Simulation summary

Fr2TlAlH6 (Fm-3m); DFT (r2SCAN); m<sub>e</sub>*: 0.54 m0
NiSe2 (P-3m1); r²SCAN+rVV10; density of states at the Fermi level: 0.43 per eV per atom
Fe<sub>2</sub>GaO<sub>4</sub> (C2/c, monoclinic); hybrid DFT (HSE06); maximum absolute local magnetic moment on Fe (atomic-sphere integration): 4.03 μB; maximum absolute local magnetic moment on O (atomic-sphere integration): 0.20 μB
Sc<sub>2</sub>NiAl<sub>3</sub> (P6<sub>3</sub>/mmc, hexagonal); DFT (r2SCAN); plasma frequency: 2.74 eV; v<sub>F</sub>,rms: 2.64 ×10⁵ m/s; ρλ: 19.1 ×10⁻¹⁶ Ω m²; minimum plasma energy ħω_p: 2.45 eV; maximum plasma energy ħω_p: 3.25 eV; product of resistivity and electron mean free path along the most favourable axis: 13.3 ×10⁻¹⁶ Ω m²
C<sub>6</sub>H<sub>4</sub>N<sub>4</sub>O<sub>3</sub>Zn (P2<sub>1</sub>/c, monoclinic); r²SCAN with spin–orbit coupling; magnitude of the valence-band spin splitting: 0.00 meV; valence-band linear Rashba/Dresselhaus spin-splitting coefficient: 0.00 eV Å; conduction band spin-splitting energy: 0.00 meV; coefficient α of the linear-in-k spin splitting in the conduction band: 0.00 eV Å
YCo<sub>2</sub>B<sub>2</sub>C (I4/mmm, tetragonal); DFT (r2SCAN); density of states at the Fermi level: 0.40 per eV per atom
KTmGeCl<sub>6</sub> (P312, trigonal); r²SCAN+rVV10; volume per atom: 29.3 Å³ per atom
Cu2Au4ZnIn (R-3m); DFT (r2SCAN); mean ε2 over 800–2500 nm (interband only, no Drude term): 19
Pb<sub>2</sub>PtPuO<sub>6</sub> (C2/m, monoclinic); r²SCAN+U; Pt-projected spin moment magnitude from a calculation with spin-orbit coupling: 0.18 μB; Pu-projected spin moment magnitude from a calculation with spin-orbit coupling: 2.43 μB
FeSbTe (Pmn21); DFT (r2SCAN); heat of formation: -0.01 eV/atom
V2O3F (Amm2); r²SCAN+U; valence band edge splitting ΔE<sub>v</sub> between spin channels: 1.84 eV; fully spin-polarised energy range at the bottom of the conduction band: 1.24 eV
AgP4N7 (Pmn21); DFT (r2SCAN); minimum phosphorus–nitrogen bond distance d<sub>min</sub>: 1.58 Å; minimum silver–nitrogen bond distance d<sub>min</sub>: 2.42 Å